Calculated properties

* InCu4Ca [F-43m, cubic]: r²SCAN unscreened plasma frequency ωp from the r²SCAN functional 5.14 eV, r2SCAN resistivity of a square wire of width 8 nm at 300 K 27.9 μΩ-cm, r2SCAN electron-phonon resistivity at 77 K in the Ziman approximation 2.49 μΩ-cm, phonon-limited temperature coefficient of resistivity α (r2SCAN, 300 K) 0.36 % per K, r2SCAN Drude scattering time τ at 300 K 12.7 fs, resistivity anisotropy ρ_max/ρ_min (r2SCAN) 1
* Al2Ca3Ge2 [Immm, orthorhombic]: r²SCAN unscreened plasma frequency ωp from the r²SCAN functional 2.62 eV, r2SCAN resistivity of a square wire of width 8 nm at 300 K 51.5 μΩ-cm, r2SCAN electron-phonon resistivity at 77 K in the Ziman approximation 7.38 μΩ-cm, temperature coefficient of the phonon-limited resistivity at 300 K 0.37 % per K, r2SCAN Drude scattering time τ at 300 K 14.6 fs, resistivity anisotropy ρ_max/ρ_min (r2SCAN) 11.61
* BiPdBa [P-6m2, hexagonal]: r²SCAN unscreened plasma frequency ωp from the r²SCAN functional 4.02 eV, r2SCAN resistivity of a square wire of width 8 nm at 300 K 44.2 μΩ-cm, r2SCAN electron-phonon resistivity at 77 K in the Ziman approximation 10.35 μΩ-cm, phonon-limited temperature coefficient of resistivity α (r2SCAN, 300 K) 0.34 % per K, r2SCAN Drude scattering time τ at 300 K 6.8 fs, ratio of the largest to the smallest principal resistivity 8.79
* CaH [P4/nmm, tetragonal]: r²SCAN unscreened plasma frequency ωp from the r²SCAN functional 3.43 eV, r2SCAN resistivity of a square wire of width 8 nm at 300 K 18.5 μΩ-cm, r2SCAN electron-phonon resistivity at 77 K in the Ziman approximation 1.53 μΩ-cm, phonon-limited temperature coefficient of resistivity α (r2SCAN, 300 K) 0.449 % per K, r2SCAN Drude scattering time τ at 300 K 37.2 fs, resistivity anisotropy ρ_max/ρ_min (r2SCAN) 3.87
* Li5Sb [P6/mmm]: r²SCAN unscreened plasma frequency ωp from the r²SCAN functional 2.75 eV, r2SCAN resistivity of a square wire of width 8 nm at 300 K 48.8 μΩ-cm, r2SCAN electron-phonon resistivity at 77 K in the Ziman approximation 2.73 μΩ-cm, phonon-limited temperature coefficient of resistivity α (r2SCAN, 300 K) 0.39 % per K, r2SCAN Drude scattering time τ at 300 K 28.7 fs, resistivity anisotropy ρ_max/ρ_min (r2SCAN) 1.06
* RhLiH2 [R-3m, rhombohedral]: r²SCAN unscreened plasma frequency ωp from the r²SCAN functional 5.35 eV, r2SCAN resistivity of a square wire of width 8 nm at 300 K 19.6 μΩ-cm, r2SCAN electron-phonon resistivity at 77 K in the Ziman approximation 1.65 μΩ-cm, phonon-limited temperature coefficient of resistivity α (r2SCAN, 300 K) 0.564 % per K, r2SCAN Drude scattering time τ at 300 K 11.6 fs, resistivity anisotropy ρ_max/ρ_min (r2SCAN) 2.54
* SnSc2N [P6_3/mmc, hexagonal]: r²SCAN unscreened plasma frequency ωp from the r²SCAN functional 3.99 eV, r2SCAN resistivity of a square wire of width 8 nm at 300 K 25.4 μΩ-cm, r2SCAN electron-phonon resistivity at 77 K in the Ziman approximation 1.92 μΩ-cm, phonon-limited temperature coefficient of resistivity α (r2SCAN, 300 K) 0.41 % per K, r2SCAN Drude scattering time τ at 300 K 17.4 fs, resistivity anisotropy ρ_max/ρ_min (r2SCAN) 4.38
* ZnNi2La2 [Immm, orthorhombic]: r²SCAN unscreened plasma frequency ωp from the r²SCAN functional 3.40 eV, r2SCAN resistivity of a square wire of width 8 nm at 300 K 69.7 μΩ-cm, phonon-limited electrical resistivity at 77 K from the Ziman formula 16.83 μΩ-cm, phonon-limited temperature coefficient of resistivity α (r2SCAN, 300 K) 0.34 % per K, r2SCAN Drude scattering time τ at 300 K 5.4 fs, resistivity anisotropy ρ_max/ρ_min (r2SCAN) 2.13
* CuLi2P [P6_3/mmc, hexagonal]: r²SCAN unscreened plasma frequency ωp from the r²SCAN functional 2.56 eV, r2SCAN resistivity of a square wire of width 8 nm at 300 K 55.1 μΩ-cm, r2SCAN electron-phonon resistivity at 77 K in the Ziman approximation 2.76 μΩ-cm, phonon-limited temperature coefficient of resistivity α (r2SCAN, 300 K) 0.41 % per K, r2SCAN Drude scattering time τ at 300 K 25.6 fs, resistivity anisotropy ρ_max/ρ_min (r2SCAN) 3.27
* LuCd3 [Cmcm]: r²SCAN unscreened plasma frequency ωp from the r²SCAN functional 5.06 eV, r2SCAN resistivity of a square wire of width 8 nm at 300 K 22.1 μΩ-cm, r2SCAN electron-phonon resistivity at 77 K in the Ziman approximation 3.05 μΩ-cm, phonon-limited temperature coefficient of resistivity α (r2SCAN, 300 K) 0.343 % per K, Drude transport lifetime τtr at T = 300 K 13.4 fs, resistivity anisotropy ρ_max/ρ_min (r2SCAN) 1.91
* shandite-type Sn2Ni3S2 [R-3m, rhombohedral]: r²SCAN unscreened plasma frequency ωp from the r²SCAN functional 3.34 eV, r2SCAN resistivity of a square wire of width 8 nm at 300 K 49.8 μΩ-cm, r2SCAN electron-phonon resistivity at 77 K in the Ziman approximation 6.24 μΩ-cm, phonon-limited temperature coefficient of resistivity α (r2SCAN, 300 K) 0.36 % per K, r2SCAN Drude scattering time τ at 300 K 12.1 fs, resistivity anisotropy ρ_max/ρ_min (r2SCAN) 2.38
* BiAgPd2 [Fm-3m, cubic]: r²SCAN unscreened plasma frequency ωp from the r²SCAN functional 5.93 eV, r2SCAN resistivity of a square wire of width 8 nm at 300 K 36.7 μΩ-cm, phonon-limited electrical resistivity at 77 K from the Ziman formula 5.39 μΩ-cm, phonon-limited temperature coefficient of resistivity α (r2SCAN, 300 K) 0.338 % per K, r2SCAN Drude scattering time τ at 300 K 6.1 fs, resistivity anisotropy ρ_max/ρ_min (r2SCAN) 1
* L12 Pd3La [Pm-3m, cubic]: r²SCAN unscreened plasma frequency ωp from the r²SCAN functional 4.61 eV, r2SCAN resistivity of a square wire of width 8 nm at 300 K 17.8 μΩ-cm, r2SCAN electron-phonon resistivity at 77 K in the Ziman approximation 1.54 μΩ-cm, phonon-limited temperature coefficient of resistivity α (r2SCAN, 300 K) 0.35 % per K, Drude transport lifetime τtr at T = 300 K 29.5 fs, resistivity anisotropy ρ_max/ρ_min (r2SCAN) 1
* RhRbAs [P4/nmm, tetragonal]: r²SCAN unscreened plasma frequency ωp from the r²SCAN functional 2.93 eV, r2SCAN resistivity of a square wire of width 8 nm at 300 K 39.0 μΩ-cm, r2SCAN electron-phonon resistivity at 77 K in the Ziman approximation 5.49 μΩ-cm, phonon-limited temperature coefficient of resistivity α (r2SCAN, 300 K) 0.357 % per K, r2SCAN Drude scattering time τ at 300 K 17.9 fs, resistivity anisotropy ρ_max/ρ_min (r2SCAN) 10.06
* CuLiP [P4/nmm, tetragonal]: r²SCAN unscreened plasma frequency ωp from the r²SCAN functional 5.05 eV, r2SCAN resistivity of a square wire of width 8 nm at 300 K 22.3 μΩ-cm, r2SCAN electron-phonon resistivity at 77 K in the Ziman approximation 1.37 μΩ-cm, temperature coefficient of the phonon-limited resistivity at 300 K 0.394 % per K, r2SCAN Drude scattering time τ at 300 K 14.7 fs, resistivity anisotropy ρ_max/ρ_min (r2SCAN) 2.55
* NiLaAsH [P4/nmm, tetragonal]: r²SCAN unscreened plasma frequency ωp from the r²SCAN functional 3.40 eV, r2SCAN resistivity of a square wire of width 8 nm at 300 K 119.5 μΩ-cm, r2SCAN electron-phonon resistivity at 77 K in the Ziman approximation 25.04 μΩ-cm, temperature coefficient of the phonon-limited resistivity at 300 K 0.35 % per K, r2SCAN Drude scattering time τ at 300 K 3.6 fs, resistivity anisotropy ρ_max/ρ_min (r2SCAN) 1.26
* Th2Ge [I4/mcm]: r²SCAN unscreened plasma frequency ωp from the r²SCAN functional 3.92 eV, r2SCAN resistivity of a square wire of width 8 nm at 300 K 28.0 μΩ-cm, r2SCAN electron-phonon resistivity at 77 K in the Ziman approximation 4.50 μΩ-cm, phonon-limited temperature coefficient of resistivity α (r2SCAN, 300 K) 0.345 % per K, r2SCAN Drude scattering time τ at 300 K 14.6 fs, resistivity anisotropy ρ_max/ρ_min (r2SCAN) 1.53
* rock-salt LaSe [Fm-3m]: r²SCAN unscreened plasma frequency ωp from the r²SCAN functional 5.47 eV, r2SCAN resistivity of a square wire of width 8 nm at 300 K 34.6 μΩ-cm, r2SCAN electron-phonon resistivity at 77 K in the Ziman approximation 4.45 μΩ-cm, phonon-limited temperature coefficient of resistivity α (r2SCAN, 300 K) 0.35 % per K, r2SCAN Drude scattering time τ at 300 K 7.4 fs, resistivity anisotropy ρ_max/ρ_min (r2SCAN) 1
* SnZr2H [I4/mcm, tetragonal]: r²SCAN unscreened plasma frequency ωp from the r²SCAN functional 3.41 eV, r2SCAN resistivity of a square wire of width 8 nm at 300 K 26.0 μΩ-cm, r2SCAN electron-phonon resistivity at 77 K in the Ziman approximation 7.40 μΩ-cm, phonon-limited temperature coefficient of resistivity α (r2SCAN, 300 K) 0.36 % per K, r2SCAN Drude scattering time τ at 300 K 9.8 fs, ratio of the largest to the smallest principal resistivity 4.22
* Ni2LiP2 [I4/mmm, tetragonal]: r²SCAN unscreened plasma frequency ωp from the r²SCAN functional 4.52 eV, r2SCAN resistivity of a square wire of width 8 nm at 300 K 34.0 μΩ-cm, r2SCAN electron-phonon resistivity at 77 K in the Ziman approximation 2.74 μΩ-cm, phonon-limited temperature coefficient of resistivity α (r2SCAN, 300 K) 0.39 % per K, Drude transport lifetime τtr at T = 300 K 11.4 fs, resistivity anisotropy ρ_max/ρ_min (r2SCAN) 1.2
* Sc2NS [P63/mmc]: r²SCAN unscreened plasma frequency ωp from the r²SCAN functional 3.85 eV, r2SCAN resistivity of a square wire of width 8 nm at 300 K 27.9 μΩ-cm, r2SCAN electron-phonon resistivity at 77 K in the Ziman approximation 1.38 μΩ-cm, temperature coefficient of the phonon-limited resistivity at 300 K 0.45 % per K, r2SCAN Drude scattering time τ at 300 K 12.1 fs, resistivity anisotropy ρ_max/ρ_min (r2SCAN) 8.29
* Pb4PdRh [I422, tetragonal]: r²SCAN unscreened plasma frequency ωp from the r²SCAN functional 4.49 eV, r2SCAN resistivity of a square wire of width 8 nm at 300 K 56.8 μΩ-cm, r2SCAN electron-phonon resistivity at 77 K in the Ziman approximation 10.33 μΩ-cm, phonon-limited temperature coefficient of resistivity α (r2SCAN, 300 K) 0.34 % per K, r2SCAN Drude scattering time τ at 300 K 5.3 fs, resistivity anisotropy ρ_max/ρ_min (r2SCAN) 1.51
* NiSrAsH2 [P6_3/mmc, hexagonal]: r²SCAN unscreened plasma frequency ωp from the r²SCAN functional 4.37 eV, r2SCAN resistivity of a square wire of width 8 nm at 300 K 29.3 μΩ-cm, r2SCAN electron-phonon resistivity at 77 K in the Ziman approximation 2.61 μΩ-cm, temperature coefficient of the phonon-limited resistivity at 300 K 0.40 % per K, r2SCAN Drude scattering time τ at 300 K 15.0 fs, resistivity anisotropy ρ_max/ρ_min (r2SCAN) 1.03
* V4TiB4P3 [P3m1, trigonal]: r²SCAN unscreened plasma frequency ωp from the r²SCAN functional 2.96 eV, r2SCAN resistivity of a square wire of width 8 nm at 300 K 37.6 μΩ-cm, r2SCAN electron-phonon resistivity at 77 K in the Ziman approximation 0.97 μΩ-cm, temperature coefficient of the phonon-limited resistivity at 300 K 0.47 % per K, r2SCAN Drude scattering time τ at 300 K 25.7 fs, resistivity anisotropy ρ_max/ρ_min (r2SCAN) 1.54